crystal  case  theory  remark  E_th (thermochemical, 0 K) [eV]
gas-phase dissociative ionization e⁻ + AlCl(OMe) → AlCl⁺ + OCH3 + 2 e⁻  -  PBE0-D3(BJ)//ωB97X-D3(BJ)  not checked against measurements  11.88
dissociative electron attachment to gas-phase Ga(SH)₃ forming SH⁻ and Ga(SH)₂  -  ωB97M-V//ωB97X-D3(BJ)  not checked against measurements  1.18
gas-phase ion-pair dissociation e⁻ + GeCl₂(OH) → GeCl(OH)⁺ + Cl⁻ + e⁻  -  PBE0-D3(BJ)//ωB97X-D3(BJ)  not checked against measurements  8.29
gas-phase dissociative electron attachment e⁻ + SiMe(OH) → Si(OH) + CH3⁻  -  CCSD(T)//ωB97X-D3(BJ)  not checked against measurements  3.10
gas-phase reaction e + RuH₂Cl → RuH₂ + Cl⁺ + 2e  -  CCSD(T)//ωB97X-D3(BJ)  not checked against measurements; a species has a lower, rearranged form  16.30
BH(NH₂) + H⁻ channel of DEA to gaseous BH₂(NH₂)  -  PBE0-D3(BJ)//ωB97X-D3(BJ)  not checked against measurements  3.75
dissociative electron attachment to gas-phase CF₃SH forming SH⁻ and CF₃  parent molecule: trifluoromethanethiol  B2GP-PLYP-D3(BJ)//ωB97X-D3(BJ)  not checked against measurements  0.97
gas-phase dissociative electron attachment e⁻ + MoCl2(PMe3)2 → MoCl(PMe3)2 + Cl⁻  -  B2GP-PLYP-D3(BJ)//ωB97X-D3(BJ)  not checked against measurements; a ground state's spin is unsure  1.02
gas-phase ion-pair formation e⁻ + Rh(CO)(CNMe) → Rh(CO)⁺ + CNMe⁻ (as loosely held pieces) + e⁻  CNMe: methyl isocyanide  ωB97M-V//ωB97X-D3(BJ)  not checked against measurements  9.57
gas-phase reaction e + MoOS₂ → MoS₂ + O⁺ + 2e  -  r²SCAN-D4//ωB97X-D3(BJ)  not checked against measurements  19.72
the gas-phase dissociative ionization e⁻ + MoO2HCl → MoO2H⁺ (rearranged) + Cl + 2 e⁻  -  PBE0-D3(BJ)//ωB97X-D3(BJ)  not checked against measurements  12.39
gas-phase ion-pair dissociation e⁻ + SiHF₂Br → SiF₂Br⁺ + H⁻ + e⁻  -  B2GP-PLYP-D3(BJ)//ωB97X-D3(BJ)  not checked against measurements  11.83